Simulation summary

We ran PBE on a neutral vacancy on the Hf sublattice in ordered Hf0.5Zr0.5O2 (space group P-4m2, no. 115) (supercell of 24 atoms) and found that its net spin magnetization integrated over the cell is 4 Bohr magnetons and its maximum atom-resolved spin moment is 0.626 Bohr magnetons.
We ran r2SCAN on a ZrSiC2(11-20) slab (space group R3m, no. 160) (8.2 Å thick layer) and found that its electron affinity is 2.78 eV.
We ran PET-MAD-S 1.6 (machine-learned potential) on the (111) face of nickel silicide (Ni3Si) (space group Pm-3m, no. 221) (6.1 Å thick layer) and found that its surface formation energy is 2.15 J m⁻².
We ran r2SCAN+D3(BJ) on BiSbSeTe2 (space group R3m, no. 160) (remark: doubtful: it includes the strain energy of another functional's geometry) and found that its formation energy is -0.24 eV atom⁻¹.
We ran PBE on a neutral vacancy on the Li sublattice (next to 4 Li and 4 Sb) in β-Li3Sb (supercell of 32 atoms) (remark: doubtful: the moment doesn't fit the electron count, so bands are partly filled on this k-mesh) and found that its net spin magnetization integrated over the cell is 0.777 Bohr magnetons and its maximum atom-resolved spin moment is 0.044 Bohr magnetons.
When a HfSiC2(11-20) slab (space group R3m, no. 160) (8.3 Å thick layer) is calculated with GLLB-SC, the theoretical minimum vertical band gap is 1.886 eV.
When a GeSiN2O(001) slab (space group P21, no. 4) (9.6 Å thick layer) is calculated with LDA, the theoretical minimum vertical band gap is 2.996 eV.
When a two-dimensional crystal of ordered Sb2Se2.5S0.5 is calculated with PBE+D3, the IP is 5.87 eV.